DFT results

According to rev-vdW-DF2, a bilayer of MoSiGeN4 (N-Ge-N-Mo-N-Si-N from the bottom) on WSi2N4 in AbBcBbA CbBaBbC stacking (sites lettered from the bottom, anions in capitals, strained to a common lattice) (remark: not checked against measurements) has an energy relative to AbBcBbA BaAcAaB stacking of 34.99 meV per unit cell, an interlayer spacing between the facing atomic planes of 3.054 Å, an electrostatic potential step (vacuum above minus below) of 546.7 mV, an interlayer shear mode of rigid layers of 8.9 cm-1 and an interlayer breathing mode of rigid layers of 26.3 cm-1.